1. ZrSnO4 [Cmmm, orthorhombic]: HSE static dielectric constant ε_0 17.9
2. Mg3V2O8 [Cmce, orthorhombic]: r²SCAN static dielectric constant ε_0 9.0 [experiment: static permittivity 9.4 (ceramic, microwave frequency)]
3. Pb2GeO4 [P42/mbc, tetragonal]: r²SCAN static dielectric constant ε_0 14.7
4. Ca3(BO3)2 [R-3c]: r²SCAN static dielectric constant ε_0 10.2
5. Tl2MnSnSe4 [I-42m, tetragonal]: r2SCAN+rVV10, with PBEsol+U's ε∞ static dielectric constant ε_0 26.6
6. chalcopyrite MgSiAs2 [I-42d]: r2SCANh static dielectric constant ε_0 10.3
7. CoGa2O4 [Fd-3m, cubic]: r2SCAN+U, with HSE06's ε∞ static dielectric constant ε_0 10.4 [experiment: static permittivity 9.2 (spinel, single crystal, 0.2-9.2 GHz)]
8. Pr2O2Te [I4/mmm, tetragonal]: HSE static dielectric constant ε_0 20.0
9. Sr2Mn2Sb2O [P63/mmc, hexagonal]: r2SCAN+rVV10, with HSE06's ε∞ static dielectric constant ε_0 14.7
10. defect chalcopyrite ZnGa2Te4 [I-4]: r2SCANh static dielectric constant ε_0 10.9
11. Mg3NiO4 [Pm-3m]: r2SCAN+U, with HSE06's ε∞ static dielectric constant ε_0 10.0
12. wolframite-type NiWO4: r2SCAN, with HSE06's ε∞ static dielectric constant ε_0 15.0 [experiment: static permittivity 13.3 (wolframite, ceramic, microwave frequency)]